Computed values

## GeBi6Te10 in R-3m, biaxially strained by -2.4% in the (0001) plane
PET-MAD-S 1.6+D3(BJ) (machine-learned potential) results
volume: 33.0 Å³ per atom

## WMoSSe2Te in P3m1
rev-vdW-DF2 results
volume: 21.0 Å³ per atom